Computed values

DFT-HSE06 predicts that the O_i defect in monoclinic O2Zr (space group P2_1/c) (charge +1, spin 1/2, about C1 symmetry, nucleus: Zr with 8 O at 2.10 to 2.30 Å, 2.19 Å from the atom with the most spin) (remark: this charge is never the stable one; the isotropic part lacks core polarization) has a ⁹¹Zr dipolar hyperfine term T (A∥ = a_iso + 2T) of -0.28 MHz. RPBE on rescaled r2SCAN geometries predicts that one boron atom captured by a single vacancy in Ti (space group P6_3/mmc) (remark: not checked against measurements) has a log₁₀ cv for 50% B trapping at 100 °C (cv in vacancies per host atom) of -12.4, a log₁₀ cv for 50% B trapping at 400 °C (cv in vacancies per host atom) of -7.4 and a log₁₀ cv for 50% B trapping at 800 °C (cv in vacancies per host atom) of -5.1. ωB97M-V/C-PCM//B3LYP-D4 predicts that aqueous Ge-O scission with HF2⁻ as the etching species (GeCl2(OH)-OGeH3 cluster for GeO2) (3 extra explicit H2O, [etchant] = 1 M, associative pathway) (remark: this method missed its lab check) has a complexation free energy at 25 °C (reactant complex minus separated reactants) of 25.6 kJ/mol, a Gibbs free energy of the first transition state (Ge-F bond formation) relative to the separated reactants at 25 °C of 29.7 kJ/mol, a G_rel of the 1st intermediate (adduct, T = 25 °C, referenced to separated reactants) of -9.0 kJ/mol, a relative Gibbs energy of TS2 at 25 °C (forming Ge–F bond, 3 H transfers, separated reactants = 0) of 20.0 kJ/mol, a second-intermediate free energy referenced to the free reactants (adduct, 25 °C) of -29.0 kJ/mol and a ΔG(TS3, Ge–O cleavage) vs. separated reactants at 25 °C of 2.0 kJ/mol. transition-state theory on optB88-vdW//r2SCAN+rVV10 predicts that tetrakis(dimethylamido)hafnium adsorbed on a full inhibitor layer of trimethoxy(phenyl)silane (bound by SiPh(OMe)3 + H* → SiC8H11O2* + CH4O; 2.1 per nm²), less one molecule per cell, on amorphous SiO2 with 4.1×10¹⁴ OH/cm² (1.45 nm² slab cell, gas phase at 10 Pa) (remark: not checked against measurements; one patch of a glass that a learned potential made; the reference layer relaxed to a lower form; the slab has a lower form; with estimated vibrations) has a log10(equilibrium coverage) of the molecularly adsorbed species at 250 °C, as a fraction of sites and with reactions neglected of -3.0. transition-state theory on ωB97M(2)//PBE0-D3(BJ) gives the gas-phase reaction HfCp(OtBu)3 → HfCp(OH)(OtBu)2 + Me2C=CH2 (remark: not checked against measurements) a log10 of the high-pressure-limit rate constant in s⁻¹ at 200 °C of -15.1, a log10 of the high-pressure-limit rate constant in s⁻¹ at 300 °C of -10.2 and a log10 of the high-pressure-limit rate constant in s⁻¹ at 400 °C of -6.8. binary-encounter-Bethe (BEB) theory on Hartree-Fock orbitals with an ωB97M-V threshold predicts that gaseous InClBr2 (name: dibromochloroindium) (remark: not checked against measurements) has an electron-impact total ionization cross section (TICS) at 12 eV of 0.181 Å², an electron-impact total ionization cross section (TICS) at 15 eV of 2.24 Å², an electron-impact total ionization cross section (TICS) at 20 eV of 5.88 Å², an electron-impact total ionization cross section (TICS) at 30 eV of 10.1 Å², an electron-impact total ionization cross section (TICS) at 50 eV of 13.4 Å² and an electron-impact total ionization cross section (TICS) at 70 eV of 13.9 Å². ωB97M(2)//PBE0-D3(BJ) gives the gas-phase reaction WF6(thf) → WF6 + THF (thf: tetrahydrofuran) (remark: this method missed its lab check) a BDE at 298 K of 22.9 kJ/mol. ωB97M-V without VV10//ωB97X-D3(BJ) gives gaseous GaMe2(SiH3) (name: dimethyl(silyl)gallium) a μ of 1.07 D. r2SCAN ΔSCF gives an O atom (neighbours Ga at 1.84 Å (which has 4 O), Ga at 1.89 Å (5 O), Zn at 1.92 Å (5 O)) in amorphous phase of In-Ga-Zn-O with 1:1:2 cation stoichiometry (defect-free, melt-quenched sample 2) (remark: not checked against measurements; a learned potential made the glass) an O 1s core-level shift (CLS) from the mean O binding energy in the pristine film of 0.06 eV. HSE06-D3(BJ)//r2SCAN+rVV10 predicts that the reaction SbCl3(g) → SbCl2* + Cl* (dissociative adsorption) at two neighbouring rebonded atoms at a step's foot (bare Si and bare Si) on 2×1-reconstructed Si(001) with rebonded SB steps, otherwise H-terminated (surface cell area 4.73 nm²) (remark: not checked against measurements) has a product energy referenced to the separated reactants of -3.39 eV. transition-state theory on HSE06-D3(BJ)//r2SCAN+rVV10 (no better than guessing on published processes) predicts that the initial uptake of tricarbonyl(trimethylenemethane)ruthenium with no inhibitor on model Mo native-oxide surface (amorphous MoO3, 4.1 OH sites/nm²) with respect to amorphous SiO2 (4.1 OH sites/nm²) (at 10 Pa precursor) (remark: r2SCAN+rVV10 missed its lab check on sticking probabilities; first steps on ideal surfaces, not a film's selectivity; one patch of a glass that a learned potential made; the limits are for a further step that takes 1 s or no time; the reference surface relaxed to a lower form; the slab has a lower form; this approach missed its lab check on selectivity; uptake on oxidised Mo may be too low) has a lower end of the estimated range of log10 of the oxidised Mo versus SiO2 uptake-rate ratio at 250 °C of 1.4, a lower end of the estimated range of log10 of the oxidised Mo versus SiO2 uptake-rate ratio at 350 °C of -0.6, an upper bound of the log10 uptake-rate ratio of oxidised Mo to SiO2 at 250 °C of 3.7 and an upper bound of the log10 uptake-rate ratio of oxidised Mo to SiO2 at 350 °C of 6.1. LC-ωPBE-D3(BJ)/SMD//B3LYP-D4 gives aqueous-phase silicon–nitrogen bond hydrolysis assisted by H3PO4 in silicon nitride modeled as the Si(NH2)2(OH)-N(SiH3)2 cluster (3 extra explicit H2O, [etchant] = 1 M, associative pathway) (remark: this method missed its lab check) a complexation free energy at 25 °C (reactant complex minus separated reactants) of -1.6 kJ/mol, a Gibbs free energy of the first transition state (Si-O bond formation) relative to the separated reactants at 25 °C of -0.4 kJ/mol, a G_rel of the 1st intermediate (adduct, T = 25 °C, referenced to separated reactants) of -34.7 kJ/mol, a free energy of the hydrogen-transfer transition state TS2 with respect to the isolated reactants at 25 °C of -16.2 kJ/mol, a second-intermediate free energy referenced to the free reactants (adduct, 25 °C) of -62.4 kJ/mol and a G_rel of the 3rd TS (Si-O bond-forming step, T = 25 °C, zero at separated reactants) of -43.4 kJ/mol.